{"formula": "bare WC(0001), ending in W", "case": "reaction Hf(NMe2)4 → Hf(NMe2)3* + NMe2* (Hf(NMe2)4 = tetrakis(dimethylamido)hafnium), 0.88 nm² cell, gas at 10 Pa", "xc": "transition-state theory on optB88-vdW//r2SCAN+rVV10", "remark": "r2SCAN+rVV10 missed its lab check on sticking probabilities; crowded by its periodic images; the product can fall back, so it assumes a further step that takes 1 s; with estimated vibrations", "log₁₀ of the net reaction rate per surface site (s⁻¹) at 150 °C, side reactions ignored": -7.8, "log₁₀ of the net reaction rate per surface site (s⁻¹) at 250 °C, side reactions ignored": -6.4, "log₁₀ of the net reaction rate per surface site (s⁻¹) at 350 °C, side reactions ignored": -5.5, "log₁₀ of the net reaction rate per surface site (s⁻¹) at 450 °C, side reactions ignored": -4.8}
{"formula": "bare cobalt(0001)", "case": "reaction Ru(EtCp)2 → C14H17Ru* + H* (by C-H scission; Ru(EtCp)2 = bis(ethylcyclopentadienyl)ruthenium) at a full inhibitor layer of butanethiol (bound by BuSH → C4H9S* + ½ H2; 6.1 per nm²), 1.47 nm² cell, gas at 10 Pa", "xc": "transition-state theory on optB88-vdW//r2SCAN+rVV10", "remark": "not checked against measurements; a surface atom is drawn up, over an unknown barrier; from a constrained structure, not a true saddle; the final products' energy is unknown; with estimated vibrations", "log₁₀ of the net reaction rate per surface site (s⁻¹) at 150 °C, side reactions ignored": -52.2, "log₁₀ of the net reaction rate per surface site (s⁻¹) at 250 °C, side reactions ignored": -42.5, "log₁₀ of the net reaction rate per surface site (s⁻¹) at 350 °C, side reactions ignored": -35.9}
{"formula": "a-Al2O3 slab with 7.2 surface OH per nm²", "case": "reaction O-H* + MoOCl4 → O-MoOCl3* + HCl at a full inhibitor layer of acetic acid (bound by AcOH + OH* → C2H3O2* + H2O; 5.4 per nm²), 1.11 nm² cell, gas at 10 Pa", "xc": "transition-state theory on optB88-vdW//r2SCAN+rVV10", "remark": "not checked against measurements; one patch of a glass that a learned potential made; the reference layer relaxed to a lower form; the slab has a lower form; with estimated vibrations", "log₁₀ of the net reaction rate per surface site (s⁻¹) at 250 °C, side reactions ignored": -18.8, "log₁₀ of the net reaction rate per surface site (s⁻¹) at 400 °C, side reactions ignored": -14.7, "log₁₀ of the net reaction rate per surface site (s⁻¹) at 550 °C, side reactions ignored": -12.1}
{"formula": "a-SiO2 slab with 4.1 surface OH per nm²", "case": "reaction [C11H19O2]* + Ru(EtCp)2 → EtCp* + [C11H19O2]Ru(EtCp)* (Ru(EtCp)2 = bis(ethylcyclopentadienyl)ruthenium) at a full inhibitor layer of 2,2,6,6-tetramethyl-3,5-heptanedione (enol) (bound by Hthd + OH* → C11H19O2* + H2O; 1.4 per nm²), less one molecule per cell,, 1.45 nm² cell, gas at 10 Pa", "xc": "transition-state theory on optB88-vdW//r2SCAN+rVV10", "remark": "not checked against measurements; from a constrained structure, not a true saddle; one patch of a glass that a learned potential made; the final products' energy is unknown; the slab has a lower form; with estimated vibrations", "log₁₀ of the net reaction rate per surface site (s⁻¹) at 150 °C, side reactions ignored": -62.9, "log₁₀ of the net reaction rate per surface site (s⁻¹) at 250 °C, side reactions ignored": -50.3, "log₁₀ of the net reaction rate per surface site (s⁻¹) at 350 °C, side reactions ignored": -42.4}
{"formula": "bare molybdenum(110)", "case": "reaction MoO2Cl2 → MoOCl* + O* + Cl* (in which further bonds part too), 1.12 nm² cell, gas at 10 Pa", "xc": "transition-state theory on r2SCAN+rVV10", "remark": "this method missed its lab check on sticking probabilities; a higher saddle may lie on the way; a lower path may exist; a structure isn't fully relaxed; other bonds change too; the adsorbed molecule has a nearly broken bond; with estimated vibrations", "log₁₀ of the net reaction rate per surface site (s⁻¹) at 150 °C, side reactions ignored": 4.3, "log₁₀ of the net reaction rate per surface site (s⁻¹) at 250 °C, side reactions ignored": 4.2, "log₁₀ of the net reaction rate per surface site (s⁻¹) at 350 °C, side reactions ignored": 4.2, "log₁₀ of the net reaction rate per surface site (s⁻¹) at 450 °C, side reactions ignored": 4.1}
{"formula": "bare ruthenium(0001)", "case": "reaction Ru(C6H6)(chd) → Ru(chd)* + C6H6* (Ru(C6H6)(chd) = (benzene)(1,3-cyclohexadiene)ruthenium) at a full inhibitor layer of aniline (bound by aniline → C6H6N* + ½ H2; 1.9 per nm²), 1.57 nm² cell, gas at 10 Pa", "xc": "transition-state theory on rev-vdW-DF2//r2SCAN+rVV10", "remark": "not checked against measurements; a spectator ligand has slipped on or left its metal; from a constrained structure, not a true saddle; the inhibitors move aside, over an unknown barrier; the product can fall back, so it assumes a further step that takes 1 s; the top may be a constrained point on the way into the layer; with estimated vibrations", "log₁₀ of the net reaction rate per surface site (s⁻¹) at 150 °C, side reactions ignored": -5.3, "log₁₀ of the net reaction rate per surface site (s⁻¹) at 250 °C, side reactions ignored": -5.9, "log₁₀ of the net reaction rate per surface site (s⁻¹) at 350 °C, side reactions ignored": -7.3}
{"formula": "a-HfO2 slab with 6.7 surface OH per nm²", "case": "reaction HfCp2Cl2 → HfC10H10Cl* + Cl* (HfCp2Cl2 = dichlorobis(cyclopentadienyl)hafnium), 1.19 nm² cell, gas at 10 Pa", "xc": "transition-state theory on HSE06-D3(BJ)//r2SCAN+rVV10", "remark": "r2SCAN+rVV10 missed its lab check on sticking probabilities; one patch of a glass that a learned potential made; the product can fall back, so it assumes a further step that takes 1 s; the saddle covers only part of the step; with estimated vibrations", "log₁₀ of the net reaction rate per surface site (s⁻¹) at 150 °C, side reactions ignored": -4.4, "log₁₀ of the net reaction rate per surface site (s⁻¹) at 250 °C, side reactions ignored": -2.5, "log₁₀ of the net reaction rate per surface site (s⁻¹) at 350 °C, side reactions ignored": -3.1, "log₁₀ of the net reaction rate per surface site (s⁻¹) at 450 °C, side reactions ignored": -4.6}
{"formula": "bare tungsten(110)", "case": "reaction [C11H19O2]* + HfCl4 → Cl* + [C11H19O2]HfCl3* at a full inhibitor layer of 2,2,6,6-tetramethyl-3,5-heptanedione (enol) (bound by Hthd → C11H19O2* + ½ H2; 1.3 per nm²), 1.48 nm² cell, gas at 10 Pa", "xc": "transition-state theory on r2SCAN+rVV10", "remark": "not checked against measurements; from a constrained structure, not a true saddle; the product can fall back, so it assumes a further step that takes 1 s; the top may be a constrained point on the way into the layer; with estimated vibrations", "log₁₀ of the net reaction rate per surface site (s⁻¹) at 150 °C, side reactions ignored": -16.1, "log₁₀ of the net reaction rate per surface site (s⁻¹) at 250 °C, side reactions ignored": -15.7, "log₁₀ of the net reaction rate per surface site (s⁻¹) at 350 °C, side reactions ignored": -15.4}
{"formula": "adsorbate-free (010) face of NiSi (Miller indices referred to the Pnma cell with b shortest)", "case": "reaction MoCl5 → MoCl4* + Cl* at a full inhibitor layer of aniline (bound by aniline → C6H6N* + H*; 2.7 per nm²), 1.13 nm² cell, gas at 10 Pa", "xc": "transition-state theory on optB88-vdW//r2SCAN+rVV10", "remark": "not checked against measurements; an unconfirmed saddle; the product can fall back, so it assumes a further step that takes 1 s; the slab has a lower form; with estimated vibrations", "log₁₀ of the net reaction rate per surface site (s⁻¹) at 250 °C, side reactions ignored": -0.6, "log₁₀ of the net reaction rate per surface site (s⁻¹) at 400 °C, side reactions ignored": -0.4, "log₁₀ of the net reaction rate per surface site (s⁻¹) at 550 °C, side reactions ignored": -0.8}
{"formula": "AlN(0001), with NH2 on three in four of the top Al atoms and NH3 on the rest", "case": "reaction N-H* + Hf(MeCp)2Me(OMe) → N-Hf(MeCp)2Me* + MeOH (with that N pulled off the surface, so that the unit has no bond to the surface; Hf(MeCp)2Me(OMe) = methoxo(methyl)bis(methylcyclopentadienyl)hafnium), 1.00 nm² cell, gas at 10 Pa", "xc": "transition-state theory on optB88-vdW//r2SCAN+rVV10", "remark": "r2SCAN+rVV10 missed its lab check on sticking probabilities; a higher saddle may lie on the way; a product has no bond to the surface, and might desorb; the polar slab has an unscreened field; with estimated vibrations", "log₁₀ of the net reaction rate per surface site (s⁻¹) at 150 °C, side reactions ignored": -17.3, "log₁₀ of the net reaction rate per surface site (s⁻¹) at 250 °C, side reactions ignored": -14.3, "log₁₀ of the net reaction rate per surface site (s⁻¹) at 350 °C, side reactions ignored": -12.3, "log₁₀ of the net reaction rate per surface site (s⁻¹) at 450 °C, side reactions ignored": -10.8}
{"formula": "a-Ta2O5 slab with 4.7 surface OH per nm²", "case": "reaction O-H* + Si(nPr)(OMe)3 → O-Si(nPr)(OMe)2* + MeOH (Si(nPr)(OMe)3 = trimethoxy(propyl)silane), 1.27 nm² cell, gas at 10 Pa", "xc": "transition-state theory on HSE06-D3(BJ)//r2SCAN+rVV10", "remark": "r2SCAN+rVV10 missed its lab check on sticking probabilities; one patch of a glass that a learned potential made; other bonds change too; the saddle may be that of another motion; the slab has a lower form", "log₁₀ of the net reaction rate per surface site (s⁻¹) at 150 °C, side reactions ignored": -0.5, "log₁₀ of the net reaction rate per surface site (s⁻¹) at 250 °C, side reactions ignored": 0.1, "log₁₀ of the net reaction rate per surface site (s⁻¹) at 350 °C, side reactions ignored": -0.6, "log₁₀ of the net reaction rate per surface site (s⁻¹) at 450 °C, side reactions ignored": -1.1}
{"formula": "bare TiN(100) surface", "case": "reaction SiPh(OMe)3 → C9H13O3Si* + H* (by C-H scission, with the H going to the surface's N; SiPh(OMe)3 = trimethoxy(phenyl)silane), 1.16 nm² cell, gas at 10 Pa", "xc": "transition-state theory on rev-vdW-DF2//r2SCAN+rVV10", "remark": "this method missed its lab check on sticking probabilities; crowded by its periodic images; the product can fall back, so it assumes a further step that takes 1 s; with estimated vibrations", "log₁₀ of the net reaction rate per surface site (s⁻¹) at 150 °C, side reactions ignored": -11.1, "log₁₀ of the net reaction rate per surface site (s⁻¹) at 250 °C, side reactions ignored": -8.7, "log₁₀ of the net reaction rate per surface site (s⁻¹) at 350 °C, side reactions ignored": -9.5, "log₁₀ of the net reaction rate per surface site (s⁻¹) at 450 °C, side reactions ignored": -10.4}
{"formula": "hydroxylated monoclinic ZrO2(-111) with 4.5 bridging OH nm⁻²", "case": "reaction C3H9Si* + H2O → C3H10OSi + H* at a full inhibitor layer of (dimethylamino)trimethylsilane (bound by SiMe3(NMe2) + H* → SiC3H9* + C2H7N; 3.0 per nm²), 1.33 nm² cell, gas at 10 Pa", "xc": "transition-state theory on optB88-vdW//r2SCAN+rVV10", "remark": "r2SCAN+rVV10 missed its lab check on layers' densities and losses; a lower path may exist; with estimated vibrations", "log₁₀ of the net reaction rate per surface site (s⁻¹) at 150 °C, side reactions ignored": -6.0, "log₁₀ of the net reaction rate per surface site (s⁻¹) at 250 °C, side reactions ignored": -4.9, "log₁₀ of the net reaction rate per surface site (s⁻¹) at 350 °C, side reactions ignored": -4.1, "log₁₀ of the net reaction rate per surface site (s⁻¹) at 450 °C, side reactions ignored": -3.5}
{"formula": "disordered RuO2 on Ru(0001) with an OH density of 3.8 nm⁻² (ruthenium native-oxide model)", "case": "reaction O-H* + HfCl4 → O-HfCl3* + HCl at a full inhibitor layer of acetylacetone (enol) (bound by Hacac + OH* → C5H7O2* + H2O; 2.5 per nm²), less one molecule per cell,, 1.57 nm² cell, gas at 10 Pa", "xc": "transition-state theory on r2SCAN+rVV10", "remark": "not checked against measurements; an unconfirmed saddle; one patch of a glass that a learned potential made; with estimated vibrations", "log₁₀ of the net reaction rate per surface site (s⁻¹) at 150 °C, side reactions ignored": 4.2, "log₁₀ of the net reaction rate per surface site (s⁻¹) at 250 °C, side reactions ignored": 4.1, "log₁₀ of the net reaction rate per surface site (s⁻¹) at 350 °C, side reactions ignored": 4.1}
{"formula": "amorphous Si2N2O with 1.7 NH2, 3.4 OH and 3.4 NH per nm²", "case": "reaction Ru(tmm)(CO)3 → Ru(tmm)(CO)2* + CO (Ru(tmm)(CO)3 = tricarbonyl(trimethylenemethane)ruthenium) at a full inhibitor layer of (dimethylamino)trimethylsilane (bound by SiMe3(NMe2) + H* → SiC3H9* + C2H7N; 2.5 per nm²), 1.18 nm² cell, gas at 10 Pa", "xc": "transition-state theory on ωB97M-V//r2SCAN+rVV10", "remark": "not checked against measurements; a spectator ligand has slipped on or left its metal; from a constrained structure, not a true saddle; its edge-sharing tetrahedra may be unusually reactive; one patch of a glass that a learned potential made; the slab has a lower form; with estimated vibrations", "log₁₀ of the net reaction rate per surface site (s⁻¹) at 150 °C, side reactions ignored": -25.2, "log₁₀ of the net reaction rate per surface site (s⁻¹) at 250 °C, side reactions ignored": -20.4, "log₁₀ of the net reaction rate per surface site (s⁻¹) at 350 °C, side reactions ignored": -17.1}
{"formula": "amorphous Si3N4 film surface with NH2 and NH site densities of 4.3 and 4.3 nm⁻², respectively", "case": "reaction N-H* + Ru(dmpd)2 → N-Ru(dmpd)* + Hdmpd (Ru(dmpd)2 = bis(2,4-dimethylpentadienyl)ruthenium) at a full inhibitor layer of acetylacetone (enol) (bound by Hacac + NH2* → C5H7O2* + NH3; 3.4 per nm²), 1.16 nm² cell, gas at 10 Pa", "xc": "transition-state theory on rev-vdW-DF2//r2SCAN+rVV10", "remark": "not checked against measurements; from a constrained structure, not a true saddle; its edge-sharing tetrahedra may be unusually reactive; one patch of a glass that a learned potential made; the final products' energy is unknown; the slab has a lower form; with estimated vibrations", "log₁₀ of the net reaction rate per surface site (s⁻¹) at 150 °C, side reactions ignored": -109.9, "log₁₀ of the net reaction rate per surface site (s⁻¹) at 250 °C, side reactions ignored": -89.3, "log₁₀ of the net reaction rate per surface site (s⁻¹) at 350 °C, side reactions ignored": -75.3}